DFT results

Crystal & Symmetry & System & Theory & Remark & Result \\
\hline
Ru$_3$NiAl$_4$ & I4/mmm & neutral Ru$_{\mathrm{Ni}}$, 32-atom cell & r2SCAN meta-GGA & - & near-Fermi-level density of states (DOS, window half-width ≈ 0.4 eV) 0.511 states/eV per atom \\
Ti$_3$Fe$_8$Al & R3m & neutral V$_{\mathrm{Fe}}$ (site 2 of 4), 36-atom cell & MS0 & doubtful: the average over energy may be far from the value at the Fermi level itself, and can even change the other way & near-Fermi-level density of states (DOS, window half-width ≈ 0.4 eV) 0.679 states/eV per atom \\
Sc4Pd2AuGa & R-3m & (10-10) surface, 4.0 Å film & r²SCAN+SOC & doubtful: it includes the strain energy of another functional's geometry & surface formation energy 1.44 J/m^2 \\
MgGa2GeN4 & I-42m & S substituting for N, 12.5% S & r2SCAN meta-GGA & - & computed energy of the lowest unoccupied state relative to the highest occupied state 0.000 eV \\
TaW$_3$SSe$_7$ & Cm & neutral V$_{\mathrm{Se}}$ (site 2 of 7), 24-atom cell & r²SCAN+rVV10 & - & average outward displacement of the defect's nearest neighbors -0.133 Å; maximum atomic displacement in the host lattice 0.168 Å \\
Y2Sc2BiTe3 & Cmmm & - & GGA-PBEsol & - & longitudinal wave speed c$_L$ in a polycrystal 4.011 km/s; transverse elastic wave velocity in the polycrystal 2.130 km/s; θ$_D$ from the mean sound velocity 236.3 K \\
LaAg$_2$Sn(11$\bar{2}$0) surface & P6$_3$/mmc & 11.9 Å film & HSE06 hybrid DFT & - & near-Fermi-level density of states (DOS, window half-width ≈ 0.2 eV) 0.541 states/eV per atom \\
SnGeO3 & P21/c & sheet, 1 layer & HSE06 hybrid DFT & doubtful: it includes the strain energy of another functional's geometry & formation energy -1.48 eV/atom \\
HfAgCuIn & - & (110) slab, about 14 Å thick, with Au for the outermost Ag & HSE06 hybrid DFT & - & near-Fermi-level density of states (DOS, window half-width ≈ 0.2 eV) 0.292 states/eV per atom \\
ordered Cu$_4$Sn$_{0.5}$Ge$_{0.5}$ & P422 & - & r2SCAN meta-GGA & doubtful & G$_{Hill}$ 26.59 GPa; Poisson's ratio (Voigt–Reuss–Hill average) 0.397; longitudinal wave speed c$_L$ in a polycrystal 4.343 km/s; transverse elastic wave velocity in the polycrystal 1.794 km/s; θ$_D$ from the mean sound velocity 250.4 K \\
YFe$_4$Sn$_6$(001) surface & I$\bar{4}$2m & 9.4 Å film & HSE06 hybrid DFT & doubtful: it includes the strain energy of another functional's geometry & surface formation energy 0.65 J/m^2 \\
Sc$_4$As$_3$Se & Cmmm & S$_{\mathrm{Se}}$, 1 in 4 & PET-OMat-S (machine-learned potential) & - & substitutional energy -0.37 eV \\
Nb$_2$Mo$_2$O$_{11}$ & R$\bar{3}$m & substitutional vanadium on the Mo site, 1 in 4 & HSE06+D3(BJ) & doubtful: it includes the strain energy of another functional's geometry & substitutional energy 1.57 eV \\
half-Heusler HfPtPb(110) surface & - & 4.5 Å film & r2SCAN meta-GGA & - & CBM depth below vacuum 3.80 eV \\
Pb$_2$CdSe$_2$Te & Immm & - & GGA-PBEsol & - & near-Fermi-level density of states (DOS, window half-width ≈ 0.4 eV) 0.135 states/eV per atom \\
KH2NiPO5 & Pmn21 & (100) surface, 5.5 Å film & HISS & - & computed band gap E$_g$ 5.40 eV \\